Relaxed structures from a DFT study of Sb substituting for Si at the coincidence interface of tetragonal MoSi2(110) with Ru(0001)

They can include metastable forms and reference structures, such as a clean host or a free molecule. Learned potentials proposed many of the starting structures, and made any amorphous part.

A periodic cell (Mo42Ru76SbSi83), relaxed in r2SCAN with the first 40 atoms held:
202
Lattice="11.2827 3.9183 0 2.2264 11.755 0 -0.1415 0.4858 22.0889" pbc="T T T"
Ru 4.517 6.763 18.339
Ru 7.718 11.385 18.328
Ru 2.118 11.882 18.348
Ru 8.414 4.146 18.404
Ru 5.794 4.339 18.433
Ru 3.049 4.601 18.406
Ru 10.044 6.391 18.44
Ru 10.327 11.201 18.42
Ru 9.198 13.716 18.431
Ru 4.152 2.087 18.53
Ru 1.459 2.294 18.458
Ru 1.868 7.049 18.457
Ru 11.603 8.72 18.48
Ru 8.821 8.961 18.473
Ru 7.291 6.722 18.571
Ru 6.128 9.218 18.63
Ru 3.401 9.275 18.559
Ru 4.854 11.588 18.589
Ru 11.992 13.379 18.613
Si 0.218 2.161 20.59
Si 4.746 4.825 20.564
Si 9.343 4.796 20.554
Si 2.537 6.048 20.6
Si 4.74 10 20.601
Si 9.266 10.03 20.606
Si 9.257 12.56 20.561
Mo 2.497 3.477 20.746
Mo 4.809 7.426 20.72
Si 2.464 8.647 20.668
Si 7.117 8.63 20.689
Mo 2.495 11.251 20.725
Mo 6.958 11.342 20.727
Mo 11.532 11.267 20.733
Si 4.717 12.712 20.682
Si 4.84 2.19 20.785
Mo 7.038 3.479 20.784
Si 7.064 5.976 20.786
Mo 9.29 7.379 20.767
Si 11.446 14.008 20.783
Si 11.501 8.676 20.881
Si 3.799 6.257 0.832
Si 6.023 10.166 0.839
Si 3.755 11.457 0.844
Si 8.265 11.468 0.838
Si 1.527 2.326 0.865
Si 6.069 2.338 0.894
Si 3.785 3.632 0.854
Si 8.312 3.629 0.862
Mo 1.539 4.945 0.878
Mo 6.038 4.945 0.883
Mo 10.568 4.931 0.884
Si 8.313 6.245 0.879
Si 1.511 7.544 0.858
Si 10.526 7.537 0.913
Si 6.038 7.554 0.859
Mo 3.78 8.85 0.863
Mo 8.282 8.87 0.868
Si 10.549 10.167 0.855
Mo 6.008 12.78 0.871
Mo 10.537 12.756 0.875
Si 12.812 14.078 0.871
Si 0.398 1.659 3.121
Mo 2.662 2.978 3.128
Mo 7.182 2.976 3.132
Si 4.924 4.288 3.124
Si 9.451 4.287 3.125
Si 2.651 5.586 3.129
Si 7.158 5.582 3.12
Mo 4.912 6.895 3.128
Mo 9.426 6.897 3.135
Si 2.664 8.207 3.114
Si 7.175 8.213 3.117
Si 11.702 8.21 3.128
Si 4.894 9.5 3.115
Si 9.409 9.506 3.122
Mo 2.644 10.809 3.129
Mo 7.156 10.815 3.126
Mo 11.677 10.812 3.129
Si 4.904 12.124 3.125
Si 9.42 12.123 3.124
Si 7.135 13.419 3.127
Si 11.657 13.414 3.117
Si 1.549 2.326 5.393
Si 6.065 2.329 5.389
Si 3.776 3.62 5.392
Si 8.304 3.62 5.383
Mo 1.534 4.936 5.378
Mo 6.043 4.933 5.375
Mo 10.568 4.931 5.383
Si 3.791 6.246 5.377
Si 8.318 6.244 5.378
Si 1.515 7.54 5.379
Si 6.022 7.541 5.38
Si 10.554 7.538 5.385
Mo 3.78 8.85 5.382
Mo 8.299 8.85 5.376
Si 6.046 10.169 5.39
Si 10.566 10.167 5.387
Si 3.764 11.458 5.385
Si 8.272 11.458 5.387
Mo 6.023 12.773 5.381
Mo 10.541 12.771 5.378
Si 12.817 14.082 5.382
Mo 2.661 2.976 7.642
Mo 7.184 2.986 7.637
Si 4.915 4.278 7.648
Si 7.139 5.562 7.592
Mo 4.905 6.887 7.639
Mo 9.461 6.886 7.62
Si 7.199 8.216 7.61
Si 11.703 8.199 7.63
Si 4.911 9.507 7.649
Si 9.416 9.513 7.634
Mo 2.661 10.8 7.64
Mo 7.154 10.819 7.628
Mo 11.688 10.805 7.626
Si 7.136 13.419 7.641
Si 11.655 13.402 7.614
Si 0.424 1.659 7.676
Si 9.47 4.271 7.662
Si 2.647 5.578 7.676
Si 2.655 8.197 7.656
Si 4.914 12.127 7.668
Si 9.411 12.117 7.65
Si 5.997 7.634 9.752
Mo 8.305 8.908 9.838
Si 10.53 10.273 9.846
Mo 10.538 12.748 9.827
Si 8.344 13.976 9.831
Si 12.754 14.025 9.818
Si 3.814 3.661 9.941
Mo 10.662 4.847 9.879
Mo 1.513 4.9 9.88
Mo 5.996 4.931 9.864
Si 10.548 7.715 9.87
Mo 3.779 8.852 9.865
Si 3.825 11.367 9.936
Mo 6.028 12.824 9.885
Si 1.557 2.315 10.013
Si 8.32 3.541 10.014
Si 3.761 6.274 10.019
Si 6.077 10.184 10.045
Sb 8.322 6.192 10.057
Si 1.553 7.492 10.061
Si 8.24 11.447 10.059
Ru 11.412 7.028 11.938
Ru 5.557 2.865 11.996
Ru 3.623 12.489 12.045
Ru 2.868 3.048 12.053
Ru 10.249 9.536 12.075
Ru 2.112 10.247 12.09
Ru 4.413 5.277 12.164
Ru 5.951 7.523 12.165
Ru 3.224 7.726 12.215
Ru 7.512 9.856 12.192
Ru 4.811 10.031 12.165
Ru 11.763 11.905 12.184
Ru 9.138 12.105 12.216
Ru 10.581 14.287 12.194
Ru 9.855 4.867 12.307
Ru 7.177 5.017 12.258
Ru 1.744 5.562 12.273
Ru 8.73 7.361 12.28
Ru 6.376 12.204 12.273
Ru 4.196 2.105 14.242
Ru 11.569 8.693 14.237
Ru 10.387 11.134 14.241
Ru 1.479 2.318 14.252
Ru 8.455 4.145 14.345
Ru 5.761 4.359 14.296
Ru 2.993 4.554 14.261
Ru 10.063 6.469 14.279
Ru 7.281 6.663 14.277
Ru 4.558 6.847 14.254
Ru 1.819 7.089 14.339
Ru 8.828 8.935 14.304
Ru 6.083 9.121 14.254
Ru 3.373 9.333 14.273
Ru 7.651 11.379 14.331
Ru 4.893 11.6 14.272
Ru 2.178 11.805 14.252
Ru 11.955 13.462 14.251
Ru 9.135 13.702 14.252
Ru 2.894 2.995 16.347
Ru 9.898 4.87 16.301
Ru 4.443 5.237 16.282
Ru 11.78 11.879 16.346
Ru 9.101 12.102 16.282
Ru 5.595 2.78 16.373
Ru 7.165 5.12 16.394
Ru 1.708 5.482 16.376
Ru 11.472 7.129 16.377
Ru 8.724 7.341 16.362
Ru 5.978 7.556 16.392
Ru 3.266 7.774 16.356
Ru 10.264 9.586 16.383
Ru 7.496 9.781 16.371
Ru 4.787 10.012 16.372
Ru 2.07 10.225 16.378
Ru 6.313 12.283 16.38
Ru 3.603 12.483 16.351
Ru 10.64 14.297 16.374

A periodic cell (Mo42Ru76SbSi83), relaxed in r2SCAN with the first 40 atoms held:
202
Lattice="11.2827 3.9183 0 2.2264 11.755 0 -0.1415 0.4858 22.0889" pbc="T T T"
Ru 4.517 6.763 18.339
Ru 7.718 11.385 18.328
Ru 2.118 11.882 18.348
Ru 8.414 4.146 18.404
Ru 5.794 4.339 18.433
Ru 3.049 4.601 18.406
Ru 10.044 6.391 18.44
Ru 10.327 11.201 18.42
Ru 9.198 13.716 18.431
Ru 4.152 2.087 18.53
Ru 1.459 2.294 18.458
Ru 1.868 7.049 18.457
Ru 11.603 8.72 18.48
Ru 8.821 8.961 18.473
Ru 7.291 6.722 18.571
Ru 6.128 9.218 18.63
Ru 3.401 9.275 18.559
Ru 4.854 11.588 18.589
Ru 11.992 13.379 18.613
Si 0.218 2.161 20.59
Si 4.746 4.825 20.564
Si 9.343 4.796 20.554
Si 2.537 6.048 20.6
Si 4.74 10 20.601
Si 9.266 10.03 20.606
Si 9.257 12.56 20.561
Mo 2.497 3.477 20.746
Mo 4.809 7.426 20.72
Si 2.464 8.647 20.668
Si 7.117 8.63 20.689
Mo 2.495 11.251 20.725
Mo 6.958 11.342 20.727
Mo 11.532 11.267 20.733
Si 4.717 12.712 20.682
Si 4.84 2.19 20.785
Mo 7.038 3.479 20.784
Si 7.064 5.976 20.786
Mo 9.29 7.379 20.767
Si 11.446 14.008 20.783
Si 11.501 8.676 20.881
Si 3.795 6.26 0.831
Si 6.019 10.17 0.838
Si 3.751 11.462 0.844
Si 8.261 11.472 0.838
Si 1.523 2.33 0.866
Si 6.065 2.343 0.894
Si 3.781 3.636 0.856
Si 8.308 3.633 0.863
Mo 1.535 4.948 0.877
Mo 6.034 4.949 0.883
Mo 10.565 4.935 0.883
Si 8.309 6.249 0.879
Si 1.508 7.548 0.858
Si 10.522 7.54 0.913
Si 6.035 7.558 0.859
Mo 3.777 8.854 0.862
Mo 8.278 8.874 0.865
Si 10.545 10.171 0.853
Mo 6.004 12.784 0.87
Mo 10.533 12.76 0.874
Si 12.808 14.082 0.871
Si 0.39 1.667 3.122
Mo 2.655 2.985 3.129
Mo 7.175 2.983 3.131
Si 4.919 4.297 3.13
Si 9.443 4.294 3.125
Si 2.643 5.592 3.13
Si 7.152 5.59 3.123
Mo 4.904 6.902 3.126
Mo 9.418 6.904 3.134
Si 2.657 8.214 3.112
Si 7.167 8.219 3.114
Si 11.693 8.216 3.13
Si 4.886 9.508 3.114
Si 9.404 9.514 3.115
Mo 2.636 10.817 3.127
Mo 7.149 10.823 3.124
Mo 11.67 10.819 3.124
Si 4.897 12.132 3.124
Si 9.413 12.13 3.122
Si 7.128 13.427 3.127
Si 11.65 13.421 3.116
Si 1.537 2.338 5.394
Si 6.057 2.342 5.391
Si 3.766 3.631 5.394
Si 8.292 3.633 5.384
Mo 1.517 4.942 5.377
Mo 6.036 4.945 5.38
Mo 10.556 4.943 5.382
Si 3.776 6.251 5.377
Si 8.305 6.25 5.389
Si 1.504 7.55 5.374
Si 6.009 7.546 5.375
Si 10.539 7.544 5.393
Mo 3.768 8.862 5.378
Mo 8.292 8.863 5.365
Si 6.033 10.181 5.388
Si 10.555 10.176 5.382
Si 3.752 11.469 5.384
Si 8.263 11.472 5.383
Mo 6.013 12.783 5.38
Mo 10.531 12.78 5.373
Si 12.804 14.093 5.381
Mo 2.643 2.991 7.643
Mo 7.174 2.994 7.626
Si 4.911 4.29 7.648
Mo 4.874 6.886 7.614
Mo 9.427 6.89 7.646
Si 2.634 8.211 7.646
Si 7.212 8.239 7.553
Si 11.673 8.206 7.646
Si 4.889 9.523 7.648
Si 9.414 9.526 7.626
Mo 2.639 10.824 7.635
Mo 7.141 10.829 7.628
Mo 11.672 10.819 7.617
Si 9.401 12.134 7.646
Si 7.125 13.437 7.636
Si 11.64 13.421 7.614
Si 0.406 1.676 7.671
Si 9.446 4.291 7.667
Si 2.623 5.583 7.669
Si 7.163 5.58 7.656
Si 4.898 12.143 7.662
Mo 8.347 8.929 9.827
Si 10.524 10.283 9.83
Mo 10.525 12.777 9.825
Si 8.339 13.992 9.82
Si 12.715 14.071 9.82
Si 3.81 3.683 9.942
Mo 1.465 4.901 9.883
Mo 6.047 4.892 9.864
Mo 10.618 4.901 9.875
Sb 6.064 7.574 9.901
Si 10.456 7.627 9.917
Mo 3.71 8.892 9.851
Si 3.788 11.389 9.927
Mo 6.016 12.853 9.878
Si 1.542 2.332 10.009
Si 8.395 6.135 10.028
Si 3.643 6.239 10.03
Si 1.514 7.528 10.044
Si 8.313 3.656 10.055
Si 6.068 10.308 10.054
Si 8.258 11.465 10.052
Ru 5.577 2.856 12.008
Ru 11.434 7.032 11.978
Ru 3.632 12.493 12.034
Ru 2.877 3.047 12.051
Ru 8.713 7.291 12.148
Ru 10.261 9.527 12.052
Ru 2.122 10.239 12.088
Ru 7.217 5.055 12.211
Ru 4.421 5.289 12.162
Ru 3.242 7.726 12.218
Ru 7.508 9.834 12.19
Ru 4.819 10.009 12.177
Ru 11.758 11.899 12.183
Ru 9.144 12.108 12.214
Ru 10.593 14.281 12.193
Ru 9.84 4.862 12.28
Ru 1.763 5.562 12.271
Ru 6.379 12.19 12.259
Ru 5.968 7.529 12.393
Ru 4.2 2.097 14.235
Ru 1.483 2.317 14.247
Ru 11.576 8.692 14.229
Ru 10.383 11.123 14.234
Ru 2.181 11.805 14.236
Ru 9.143 13.705 14.248
Ru 8.456 4.145 14.34
Ru 5.777 4.365 14.282
Ru 3.006 4.55 14.261
Ru 10.051 6.475 14.25
Ru 7.33 6.642 14.305
Ru 4.524 6.827 14.307
Ru 1.821 7.091 14.341
Ru 8.837 8.908 14.277
Ru 6.088 9.155 14.309
Ru 3.373 9.333 14.283
Ru 7.657 11.374 14.325
Ru 4.894 11.599 14.268
Ru 11.958 13.455 14.25
Ru 2.896 2.99 16.345
Ru 9.902 4.874 16.289
Ru 4.449 5.218 16.292
Ru 11.777 11.875 16.346
Ru 9.102 12.101 16.277
Ru 3.602 12.484 16.347
Ru 5.598 2.78 16.369
Ru 7.171 5.111 16.395
Ru 1.709 5.479 16.373
Ru 11.468 7.126 16.374
Ru 8.738 7.341 16.365
Ru 5.983 7.553 16.402
Ru 3.256 7.78 16.367
Ru 10.262 9.58 16.378
Ru 7.516 9.782 16.37
Ru 4.779 10.023 16.385
Ru 2.069 10.229 16.377
Ru 6.317 12.279 16.378
Ru 10.643 14.298 16.372

A periodic cell (Mo42Ru76SbSi83), relaxed in r2SCAN with the first 40 atoms held:
202
Lattice="11.2827 3.9183 0 2.2264 11.755 0 -0.1415 0.4858 22.0889" pbc="T T T"
Ru 4.517 6.763 18.339
Ru 7.718 11.385 18.328
Ru 2.118 11.882 18.348
Ru 8.414 4.146 18.404
Ru 5.794 4.339 18.433
Ru 3.049 4.601 18.406
Ru 10.044 6.391 18.44
Ru 10.327 11.201 18.42
Ru 9.198 13.716 18.431
Ru 4.152 2.087 18.53
Ru 1.459 2.294 18.458
Ru 1.868 7.049 18.457
Ru 11.603 8.72 18.48
Ru 8.821 8.961 18.473
Ru 7.291 6.722 18.571
Ru 6.128 9.218 18.63
Ru 3.401 9.275 18.559
Ru 4.854 11.588 18.589
Ru 11.992 13.379 18.613
Si 0.218 2.161 20.59
Si 4.746 4.825 20.564
Si 9.343 4.796 20.554
Si 2.537 6.048 20.6
Si 4.74 10 20.601
Si 9.266 10.03 20.606
Si 9.257 12.56 20.561
Mo 2.497 3.477 20.746
Mo 4.809 7.426 20.72
Si 2.464 8.647 20.668
Si 7.117 8.63 20.689
Mo 2.495 11.251 20.725
Mo 6.958 11.342 20.727
Mo 11.532 11.267 20.733
Si 4.717 12.712 20.682
Si 4.84 2.19 20.785
Mo 7.038 3.479 20.784
Si 7.064 5.976 20.786
Mo 9.29 7.379 20.767
Si 11.446 14.008 20.783
Si 11.501 8.676 20.881
Si 3.797 6.26 0.833
Si 6.022 10.169 0.839
Si 3.754 11.46 0.845
Si 8.263 11.471 0.839
Si 1.526 2.33 0.866
Si 6.067 2.342 0.895
Si 3.784 3.636 0.855
Si 8.31 3.632 0.861
Mo 1.537 4.947 0.879
Mo 6.037 4.948 0.883
Mo 10.567 4.934 0.883
Si 8.311 6.249 0.88
Si 1.51 7.547 0.86
Si 10.524 7.54 0.914
Si 6.037 7.557 0.86
Mo 3.779 8.853 0.863
Mo 8.281 8.873 0.868
Si 10.548 10.17 0.856
Mo 6.007 12.784 0.871
Mo 10.535 12.759 0.875
Si 12.81 14.081 0.871
Si 0.394 1.665 3.121
Mo 2.661 2.984 3.129
Mo 7.18 2.981 3.131
Si 4.925 4.297 3.129
Si 9.446 4.291 3.118
Si 2.648 5.591 3.133
Si 7.157 5.589 3.124
Mo 4.909 6.901 3.129
Mo 9.424 6.902 3.137
Si 2.662 8.212 3.115
Si 7.173 8.218 3.118
Si 11.698 8.216 3.132
Si 4.891 9.506 3.116
Si 9.407 9.511 3.123
Mo 2.641 10.816 3.129
Mo 7.154 10.82 3.127
Mo 11.674 10.817 3.129
Si 4.902 12.129 3.125
Si 9.418 12.128 3.124
Si 7.133 13.425 3.128
Si 11.654 13.419 3.119
Si 1.551 2.338 5.386
Si 6.064 2.34 5.392
Si 3.781 3.635 5.387
Si 8.298 3.631 5.381
Mo 1.526 4.942 5.383
Mo 6.046 4.945 5.381
Mo 10.559 4.936 5.377
Si 3.789 6.254 5.382
Si 8.31 6.251 5.394
Si 1.511 7.546 5.381
Si 6.02 7.546 5.381
Si 10.543 7.546 5.395
Mo 3.775 8.859 5.383
Mo 8.295 8.857 5.377
Si 6.042 10.176 5.391
Si 10.561 10.173 5.39
Si 3.762 11.462 5.385
Si 8.269 11.467 5.386
Mo 6.021 12.78 5.381
Mo 10.538 12.78 5.377
Si 12.812 14.087 5.387
Si 0.374 1.646 7.588
Mo 2.674 2.999 7.616
Mo 7.181 3 7.631
Mo 4.901 6.897 7.637
Si 7.19 8.223 7.603
Si 9.405 9.512 7.639
Mo 7.152 10.823 7.627
Mo 11.677 10.817 7.625
Si 7.143 13.435 7.634
Si 11.648 13.415 7.617
Si 4.928 4.298 7.658
Si 9.435 4.28 7.669
Si 2.641 5.59 7.678
Si 7.169 5.594 7.658
Mo 9.438 6.888 7.655
Si 2.652 8.205 7.659
Si 11.676 8.214 7.654
Si 4.909 9.51 7.653
Mo 2.655 10.811 7.65
Si 4.917 12.125 7.675
Si 9.409 12.127 7.65
Si 6.076 7.571 9.736
Mo 8.27 8.88 9.841
Si 10.516 10.276 9.825
Mo 10.54 12.763 9.829
Si 8.375 13.986 9.82
Si 12.723 14.049 9.822
Mo 10.551 4.86 9.871
Mo 1.483 4.973 9.882
Mo 6.055 4.99 9.875
Mo 3.796 8.83 9.868
Mo 6.098 12.81 9.874
Sb 1.532 2.315 10.004
Si 3.904 3.71 10.008
Si 8.303 6.209 10.011
Si 3.755 6.284 10.012
Si 10.396 7.663 9.988
Si 6.073 10.174 10.033
Si 3.782 11.293 10.005
Si 8.295 3.676 10.061
Si 1.546 7.528 10.058
Si 8.255 11.436 10.052
Ru 5.561 2.861 11.98
Ru 10.265 9.523 12.042
Ru 2.92 3.061 12.135
Ru 11.394 7.074 12.09
Ru 8.723 7.281 12.148
Ru 5.948 7.525 12.139
Ru 2.117 10.238 12.085
Ru 3.609 12.441 12.131
Ru 7.221 5.041 12.208
Ru 4.409 5.283 12.163
Ru 3.226 7.727 12.218
Ru 7.514 9.85 12.182
Ru 4.817 10.028 12.166
Ru 11.761 11.899 12.189
Ru 9.138 12.101 12.213
Ru 10.585 14.284 12.191
Ru 9.825 4.849 12.288
Ru 1.753 5.571 12.283
Ru 6.384 12.193 12.272
Ru 7.291 6.663 14.249
Ru 11.57 8.7 14.243
Ru 6.092 9.116 14.25
Ru 10.383 11.123 14.238
Ru 4.209 2.093 14.252
Ru 1.482 2.313 14.274
Ru 8.452 4.143 14.348
Ru 5.776 4.365 14.275
Ru 3.002 4.564 14.276
Ru 10.035 6.462 14.268
Ru 4.564 6.849 14.251
Ru 1.819 7.086 14.347
Ru 8.83 8.907 14.269
Ru 3.374 9.331 14.278
Ru 7.653 11.375 14.331
Ru 4.902 11.592 14.285
Ru 2.167 11.796 14.254
Ru 11.953 13.455 14.255
Ru 9.141 13.701 14.252
Ru 9.895 4.87 16.299
Ru 4.453 5.239 16.28
Ru 11.778 11.875 16.348
Ru 9.102 12.099 16.28
Ru 5.601 2.784 16.369
Ru 2.901 2.994 16.353
Ru 7.167 5.122 16.387
Ru 1.707 5.483 16.381
Ru 11.463 7.128 16.382
Ru 8.718 7.338 16.354
Ru 5.984 7.552 16.387
Ru 3.269 7.772 16.358
Ru 10.255 9.58 16.377
Ru 7.506 9.774 16.364
Ru 4.792 10.008 16.372
Ru 2.069 10.221 16.38
Ru 6.318 12.278 16.386
Ru 3.603 12.476 16.357
Ru 10.641 14.297 16.375

A periodic cell (Mo42Ru76SbSi83), relaxed in r2SCAN with the first 40 atoms held:
202
Lattice="11.2827 3.9183 0 2.2264 11.755 0 -0.1415 0.4858 22.0889" pbc="T T T"
Ru 4.517 6.763 18.339
Ru 7.718 11.385 18.328
Ru 2.118 11.882 18.348
Ru 8.414 4.146 18.404
Ru 5.794 4.339 18.433
Ru 3.049 4.601 18.406
Ru 10.044 6.391 18.44
Ru 10.327 11.201 18.42
Ru 9.198 13.716 18.431
Ru 4.152 2.087 18.53
Ru 1.459 2.294 18.458
Ru 1.868 7.049 18.457
Ru 11.603 8.72 18.48
Ru 8.821 8.961 18.473
Ru 7.291 6.722 18.571
Ru 6.128 9.218 18.63
Ru 3.401 9.275 18.559
Ru 4.854 11.588 18.589
Ru 11.992 13.379 18.613
Si 0.218 2.161 20.59
Si 4.746 4.825 20.564
Si 9.343 4.796 20.554
Si 2.537 6.048 20.6
Si 4.74 10 20.601
Si 9.266 10.03 20.606
Si 9.257 12.56 20.561
Mo 2.497 3.477 20.746
Mo 4.809 7.426 20.72
Si 2.464 8.647 20.668
Si 7.117 8.63 20.689
Mo 2.495 11.251 20.725
Mo 6.958 11.342 20.727
Mo 11.532 11.267 20.733
Si 4.717 12.712 20.682
Si 4.84 2.19 20.785
Mo 7.038 3.479 20.784
Si 7.064 5.976 20.786
Mo 9.29 7.379 20.767
Si 11.446 14.008 20.783
Si 11.501 8.676 20.881
Si 3.795 6.261 0.833
Si 6.019 10.17 0.839
Si 3.752 11.461 0.843
Si 8.26 11.471 0.838
Si 1.524 2.332 0.863
Si 6.061 2.341 0.887
Si 3.781 3.637 0.855
Si 8.307 3.633 0.859
Mo 1.535 4.949 0.88
Mo 6.034 4.949 0.884
Mo 10.565 4.936 0.883
Si 8.309 6.251 0.878
Si 1.507 7.547 0.86
Si 10.522 7.542 0.914
Si 6.034 7.558 0.86
Mo 3.776 8.853 0.865
Mo 8.278 8.874 0.87
Si 10.545 10.171 0.856
Mo 6.003 12.784 0.871
Mo 10.532 12.76 0.876
Si 12.809 14.082 0.87
Si 0.397 1.672 3.114
Mo 2.656 2.988 3.13
Mo 7.167 2.98 3.122
Si 4.915 4.299 3.129
Si 9.448 4.299 3.111
Si 2.642 5.594 3.134
Si 7.148 5.594 3.12
Mo 4.903 6.904 3.132
Mo 9.418 6.907 3.137
Si 2.658 8.215 3.117
Si 7.167 8.222 3.119
Si 11.694 8.22 3.133
Si 4.885 9.508 3.118
Si 9.401 9.514 3.124
Mo 2.637 10.817 3.129
Mo 7.148 10.823 3.129
Mo 11.669 10.82 3.133
Si 4.897 12.132 3.125
Si 9.411 12.127 3.123
Si 7.124 13.426 3.125
Si 11.65 13.418 3.116
Si 8.255 3.615 5.298
Si 1.543 2.344 5.393
Si 6.04 2.336 5.394
Si 3.764 3.636 5.398
Mo 1.521 4.947 5.389
Mo 6.033 4.951 5.385
Mo 10.575 4.954 5.356
Si 3.777 6.257 5.384
Si 8.301 6.268 5.385
Si 1.505 7.546 5.383
Si 6.008 7.554 5.383
Si 10.541 7.555 5.397
Mo 3.768 8.861 5.388
Mo 8.286 8.865 5.381
Si 6.034 10.182 5.394
Si 10.553 10.175 5.393
Si 3.759 11.469 5.387
Si 8.261 11.469 5.389
Mo 6.011 12.784 5.383
Mo 10.531 12.781 5.382
Si 12.814 14.085 5.381
Mo 7.11 2.973 7.621
Mo 4.878 6.907 7.647
Si 7.182 8.244 7.615
Si 9.399 9.531 7.649
Mo 7.145 10.828 7.636
Mo 11.671 10.808 7.639
Si 11.648 13.319 7.633
Si 7.113 13.432 7.648
Si 0.471 1.717 7.703
Mo 2.651 3 7.657
Si 4.904 4.294 7.665
Sb 9.405 4.276 7.696
Si 2.628 5.589 7.694
Si 7.072 5.655 7.662
Mo 9.43 6.942 7.653
Si 2.65 8.205 7.672
Si 11.675 8.218 7.666
Si 4.912 9.513 7.662
Mo 2.687 10.8 7.659
Si 4.913 12.136 7.681
Si 9.385 12.133 7.665
Si 6.062 7.581 9.752
Si 10.504 10.287 9.847
Mo 10.526 12.781 9.839
Si 8.337 14.001 9.825
Mo 1.477 4.91 9.899
Mo 10.64 4.929 9.939
Mo 6.036 4.982 9.881
Si 10.45 7.636 9.947
Mo 3.787 8.853 9.879
Mo 8.277 8.881 9.852
Mo 6.019 12.839 9.895
Si 12.737 14.049 9.856
Si 1.558 2.342 10.038
Si 3.82 3.689 9.962
Si 8.286 6.241 10.041
Si 3.747 6.284 10.032
Si 6.066 10.176 10.045
Si 3.81 11.376 9.954
Si 1.542 7.502 10.07
Si 8.219 11.458 10.072
Si 8.281 3.706 10.223
Ru 5.576 2.861 12.004
Ru 11.436 7.03 12.003
Ru 2.882 3.047 12.065
Ru 10.271 9.52 12.051
Ru 2.125 10.237 12.109
Ru 3.644 12.49 12.053
Ru 7.221 5.052 12.222
Ru 4.416 5.275 12.167
Ru 8.736 7.289 12.162
Ru 5.958 7.521 12.154
Ru 3.231 7.724 12.222
Ru 7.516 9.847 12.188
Ru 4.818 10.03 12.171
Ru 11.77 11.901 12.191
Ru 9.143 12.096 12.221
Ru 10.593 14.26 12.242
Ru 9.846 4.859 12.309
Ru 1.76 5.56 12.286
Ru 6.387 12.196 12.273
Ru 4.205 2.099 14.246
Ru 11.576 8.693 14.241
Ru 10.391 11.12 14.241
Ru 1.486 2.314 14.257
Ru 5.776 4.363 14.284
Ru 3.006 4.551 14.268
Ru 10.052 6.473 14.268
Ru 7.302 6.668 14.257
Ru 4.568 6.843 14.253
Ru 1.826 7.085 14.347
Ru 8.838 8.909 14.275
Ru 6.092 9.117 14.253
Ru 3.382 9.331 14.283
Ru 7.657 11.371 14.333
Ru 4.901 11.599 14.277
Ru 2.188 11.798 14.254
Ru 11.969 13.451 14.271
Ru 9.134 13.694 14.264
Ru 8.452 4.143 14.353
Ru 2.9 2.991 16.349
Ru 9.901 4.871 16.295
Ru 4.452 5.235 16.282
Ru 9.104 12.096 16.283
Ru 5.599 2.783 16.373
Ru 7.168 5.124 16.39
Ru 1.71 5.479 16.378
Ru 11.469 7.127 16.378
Ru 8.724 7.339 16.358
Ru 5.986 7.552 16.39
Ru 3.272 7.771 16.359
Ru 10.26 9.579 16.38
Ru 7.507 9.774 16.366
Ru 4.794 10.011 16.374
Ru 2.076 10.224 16.385
Ru 11.782 11.871 16.351
Ru 6.318 12.28 16.381
Ru 3.607 12.481 16.353
Ru 10.644 14.294 16.379
